First-principles data

1. orthorhombic In2Y3Ca in Pmma, orthorhombic: r²SCAN log moment slope with log volume 0.52, hydrostatic bulk modulus 50.6 GPa
2. Hf2TiN3 in Immm: r²SCAN log moment slope with log volume 6.84, hydrostatic bulk modulus 257 GPa
3. trigonal Cr2PdTe6 in P-31m, trigonal: r2SCAN+rVV10 log moment slope with log volume 0.33, hydrostatic bulk modulus 34.3 GPa
4. tetragonal GaRuFeTi in I-4m2, tetragonal: r²SCAN log moment slope with log volume 2.96, hydrostatic bulk modulus 178 GPa
5. monoclinic Co2Fe5 in C2/m, monoclinic: r²SCAN log moment slope with log volume 0.44, hydrostatic bulk modulus 194 GPa
6. tetragonal NiFeYGe2 in I-4m2, tetragonal: r²SCAN log moment slope with log volume 1.09, hydrostatic bulk modulus 116 GPa
7. tetragonal Ni15Fe4Hf in P4/mmm, tetragonal: r²SCAN log moment slope with log volume 0.51, hydrostatic bulk modulus 207 GPa
8. tetragonal RhMnYGe2 in I-4m2, tetragonal: r²SCAN log moment slope with log volume 0.61, hydrostatic bulk modulus 120 GPa
9. cubic AlPtFeTi in F-43m, cubic: r²SCAN log moment slope with log volume 2.01, hydrostatic bulk modulus 178 GPa
10. trigonal PtCaSbO6 in P-31c, trigonal: r²SCAN log moment slope with log volume 0.03, hydrostatic bulk modulus 98.2 GPa
11. cubic ZnPtVTi in F-43m, cubic: r²SCAN log moment slope with log volume 0.21, hydrostatic bulk modulus 173 GPa
12. Ti2CrB6 in P6/mmm: r²SCAN log moment slope with log volume 1.89, hydrostatic bulk modulus 244 GPa
13. 10M martensite GaMnNi2 in C2/m, monoclinic: r²SCAN log moment slope with log volume 0.48, hydrostatic bulk modulus 167 GPa; vs lab value: GaMnNi2 (L2_1, Fm-3m): bulk modulus = 146 GPa
14. orthorhombic AlMnCrB2 in Amm2, orthorhombic: r²SCAN log moment slope with log volume 3.48, hydrostatic bulk modulus 173 GPa
15. rhombohedral PtRhBa6 in R-3, rhombohedral: r²SCAN log moment slope with log volume -2.22, hydrostatic bulk modulus 13.7 GPa
16. tetragonal Y2Ca in I4/mmm, tetragonal: r²SCAN log moment slope with log volume -0.26, hydrostatic bulk modulus 29.1 GPa
17. cubic Fe6W6C in Fd-3m, cubic: r²SCAN log moment slope with log volume 1.28, hydrostatic bulk modulus 263 GPa
18. tetragonal SnMnAu2 in P4/mmm, tetragonal: r²SCAN log moment slope with log volume 0.24, hydrostatic bulk modulus 100 GPa
19. monoclinic FeSc2Si2 in C2/m, monoclinic: r²SCAN log moment slope with log volume 2.21, hydrostatic bulk modulus 110 GPa
20. orthorhombic GaVTi2 in Ama2, orthorhombic: r²SCAN log moment slope with log volume 2.04, hydrostatic bulk modulus 121 GPa
21. La2Co3As4 in P-4m2: r²SCAN log moment slope with log volume 1.27, hydrostatic bulk modulus 103 GPa
22. trigonal AlFeMn7Ta3 in P3m1, trigonal: r²SCAN log moment slope with log volume 2.49, hydrostatic bulk modulus 132 GPa
23. tetragonal Fe2Hf3 in P4/mmm, tetragonal: r²SCAN log moment slope with log volume 3.51, hydrostatic bulk modulus 134 GPa
24. tetragonal CoNiMg6O8 in P4/mmm, tetragonal: r2SCAN+U log moment slope with log volume 0.08, hydrostatic bulk modulus 175 GPa